LiPoO2Br(001) (P21/m), 14.4 Å thick layer by HSE06 hybrid DFT => electron affinity 3.7 eV